Computed values

r2SCAN+rVV10 gives HfO2, polar orthorhombic phase (Pca21) (-1% biaxial strain in the (011) plane of the film) a mean Z* of Hf of 5.21 e and a mean Z* of O of -2.60 e.